Simulation summary

Formula  Space group  System  Theory  Tensile surface stress averaged over directions [N/m]
VP2O7  P21  (100) surface, ending in O over O  r2SCAN+U  -0.5
CuAu-ordered InGaP2  P-4m2  (001) surface, ending in half a plane of Ga over P  r²SCAN  -0.4